Calculated properties

Sc$_5$Rh$_4$Ag (P4/mmm) was studied in DFT-r2SCAN, where its real part of the relative permittivity at 633 nm equals -5.9 and its imaginary part of the relative permittivity at 633 nm equals 9.1.
Within DFT-r2SCAN, Sc$_5$Rh$_4$Ir (P4/mmm) is found to have a real part of the relative permittivity at 633 nm of -7.5 and an imaginary part of the relative permittivity at 633 nm of 11.
Within DFT-r2SCAN, Sc$_6$Sn$_2$CN (P4/mmm) is found to have a real part of the relative permittivity at 633 nm of 4.9 and an imaginary part of the relative permittivity at 633 nm of 10.
Within r2SCAN+rVV10, AgTiTe$_3$ (P2$_1$/m) is found to have a real part of the relative permittivity at 633 nm of -1.9 and an imaginary part of the relative permittivity at 633 nm of 10.
LaAu$_4$GaAl$_8$ (I4/mmm) was studied in DFT-r2SCAN, where its real part of the relative permittivity at 633 nm equals 0.91 and its imaginary part of the relative permittivity at 633 nm equals 11.
HfRhIrZn (F-43m) was studied in DFT-r2SCAN, where its real part of the relative permittivity at 633 nm equals -5.6 and its imaginary part of the relative permittivity at 633 nm equals 18.
CaMg4In5 (P4/mmm) was studied in DFT-r2SCAN, where its real part of the relative permittivity at 633 nm equals -17 and its imaginary part of the relative permittivity at 633 nm equals 16.
Mg$_4$RhPtSi$_2$ (P-6m2) was studied in DFT-r2SCAN, where its real part of the relative permittivity at 633 nm equals 6.0 and its imaginary part of the relative permittivity at 633 nm equals 15.
PdSe$_2$ (R-3m) was studied in r2SCAN+rVV10, where its real part of the relative permittivity at 633 nm equals 6.5 and its imaginary part of the relative permittivity at 633 nm equals 25.
Ni$_9$InSb$_2$ (P4/mmm) was studied in DFT-r2SCAN, where its real part of the relative permittivity at 633 nm equals -13 and its imaginary part of the relative permittivity at 633 nm equals 20.
Within DFT-r2SCAN, La$_2$Ir$_4$GeAs$_3$ (P-4m2) is found to have a real part of the relative permittivity at 633 nm of 3.4 and an imaginary part of the relative permittivity at 633 nm of 15.
Pt5Ge2 (P4/mmm) was studied in DFT-r2SCAN, where its real part of the relative permittivity at 633 nm equals 1.7 and its imaginary part of the relative permittivity at 633 nm equals 49.
LaIn$_3$ (I4/mmm) was studied in DFT-r2SCAN, where its real part of the relative permittivity at 633 nm equals -17 and its imaginary part of the relative permittivity at 633 nm equals 25.
TiMnPt$_6$ (P4/mmm) was studied in DFT-r2SCAN, where its real part of the relative permittivity at 633 nm equals 4.6 and its imaginary part of the relative permittivity at 633 nm equals 41.
Sc$_2$AuGa (P4/mmm) was studied in DFT-r2SCAN, where its real part of the relative permittivity at 633 nm equals -2.6 and its imaginary part of the relative permittivity at 633 nm equals 17.
Mg$_2$Cu$_2$Al$_3$ (C2/m) was studied in DFT-r2SCAN, where its real part of the relative permittivity at 633 nm equals -8.3 and its imaginary part of the relative permittivity at 633 nm equals 29.
HfCu$_5$Au$_6$ (Immm) was studied in DFT-r2SCAN, where its real part of the relative permittivity at 633 nm equals -8.0 and its imaginary part of the relative permittivity at 633 nm equals 20.
SrPdAg$_4$ (F-43m) was studied in DFT-r2SCAN, where its real part of the relative permittivity at 633 nm equals -10 and its imaginary part of the relative permittivity at 633 nm equals 9.9.
A15 Ti$_3$Pd was studied in DFT-r2SCAN, where its real part of the relative permittivity at 633 nm equals -11 and its imaginary part of the relative permittivity at 633 nm equals 23.
Within DFT-r2SCAN, NbRh$_5$In$_4$ (P4/mmm) is found to have a real part of the relative permittivity at 633 nm of 2.1 and an imaginary part of the relative permittivity at 633 nm of 17.
NiRu$_2$PtAl$_4$ (R-3m) was studied in DFT-r2SCAN, where its real part of the relative permittivity at 633 nm equals 0.62 and its imaginary part of the relative permittivity at 633 nm equals 15.
Within DFT-r2SCAN, ε-ZrH$_2$ (I4/mmm) is found to have a real part of the relative permittivity at 633 nm of -0.59 and an imaginary part of the relative permittivity at 633 nm of 18.
Within DFT-r2SCAN, LaMgPd$_2$In$_4$ (Amm2) is found to have a real part of the relative permittivity at 633 nm of -4.7 and an imaginary part of the relative permittivity at 633 nm of 21.
Sr$_4$TlSn$_3$ (Pmm2) was studied in DFT-r2SCAN, where its real part of the relative permittivity at 633 nm equals 11 and its imaginary part of the relative permittivity at 633 nm equals 15.
CaSc$_3$S$_4$ (Cmmm) was studied in DFT-r2SCAN, where its real part of the relative permittivity at 633 nm equals -2.9 and its imaginary part of the relative permittivity at 633 nm equals 1.7.
Within DFT-r2SCAN, Ti4Ni3Rh (R-3m) is found to have a real part of the relative permittivity at 633 nm of 3.6 and an imaginary part of the relative permittivity at 633 nm of 9.8.
Within DFT-r2SCAN, Mg$_6$PdSn (P4/mmm) is found to have a real part of the relative permittivity at 633 nm of -20 and an imaginary part of the relative permittivity at 633 nm of 22.
VCo$_5$Ga$_2$ (I4/mmm) was studied in DFT-r2SCAN, where its real part of the relative permittivity at 633 nm equals 5.3 and its imaginary part of the relative permittivity at 633 nm equals 29.
Within DFT-r2SCAN, TaRuPt$_2$ (P4/mmm) is found to have a real part of the relative permittivity at 633 nm of 18 and an imaginary part of the relative permittivity at 633 nm of 44.
TiMo2Ga2 (P4/mbm) was studied in DFT-r2SCAN, where its real part of the relative permittivity at 633 nm equals 9.1 and its imaginary part of the relative permittivity at 633 nm equals 23.
Within DFT-r2SCAN, MgPt$_7$In$_2$P$_2$ (I4/mmm) is found to have a real part of the relative permittivity at 633 nm of -5.8 and an imaginary part of the relative permittivity at 633 nm of 27.
Within DFT-r2SCAN, Sr$_2$ZnAl$_3$ (Pmm2) is found to have a real part of the relative permittivity at 633 nm of -6.6 and an imaginary part of the relative permittivity at 633 nm of 12.